GGA-PBEsol predicts that CaCd2P2 (P-3m1) ((0001) plane strained biaxially by +2%, remaining dimensions unchanged) (remark: without LO-TO splitting) has a highest Γ-point phonon frequency of 244 cm⁻¹. SevenNet-0 (machine-learned potential) gives VAl2Mo2C5 (R3m) (remark: without LO-TO splitting) a highest Γ-point phonon frequency of 678 cm⁻¹. MACE-MPA-0 (machine-learned potential) gives ZrMnO4 (P2_1/c) (remark: without LO-TO splitting) a highest Γ-point phonon frequency of 714 cm⁻¹. HSE06 gives Y3Tl (Pm-3m) (remark: without LO-TO splitting) a highest Γ-point phonon frequency of 169 cm⁻¹. SevenNet-l3i5 (machine-learned potential) gives a sheet of TiSSe (remark: without LO-TO splitting) a highest Γ-point phonon frequency of 355 cm⁻¹. GGA-PBEsol gives Sc2FeAl4Ga2 (I4/mmm) (remark: without LO-TO splitting) a highest Γ-point phonon frequency of 381 cm⁻¹. EAM (force field) gives Pd4Au5 (C2/m) (remark: without LO-TO splitting) a highest Γ-point phonon frequency of 162 cm⁻¹. rVV10 gives Sn2ZnS3 (I4/mmm) (remark: without LO-TO splitting) a highest Γ-point phonon frequency of 302 cm⁻¹. PET-OMat-S (machine-learned potential) gives Ru4Cu3Ag2 (Imm2) (remark: without LO-TO splitting) a highest Γ-point phonon frequency of 239 cm⁻¹. PET-OMat-S (machine-learned potential) predicts that Cr3Al2Ga2 (Cmmm) (remark: without LO-TO splitting) has a highest Γ-point phonon frequency of 382 cm⁻¹. GGA-PBEsol predicts that Cu4NiAl5 (P4/mmm) (remark: without LO-TO splitting) has a highest Γ-point phonon frequency of 366 cm⁻¹. HSE06 gives Nb4Li3 (P6/mmm) (remark: without LO-TO splitting) a highest Γ-point phonon frequency of 583 cm⁻¹. PET-MAD-S 1.6 (machine-learned potential) gives Y2C3N6 (C2/m) (remark: without LO-TO splitting) a highest Γ-point phonon frequency of 2043 cm⁻¹. MACE-MPA-0 (machine-learned potential) predicts that Ti4PdPtNi2Si4 (Pm) (remark: without LO-TO splitting) has a highest Γ-point phonon frequency of 352 cm⁻¹. rVV10 predicts that SnF4 (C2/c) (pressurized to 2 GPa) (remark: without LO-TO splitting) has a highest Γ-point phonon frequency of 505 cm⁻¹. MACE-MPA-0 (machine-learned potential) gives BaNaNiF6 (C2) (remark: doubtful; without LO-TO splitting) a highest Γ-point phonon frequency of 432 cm⁻¹.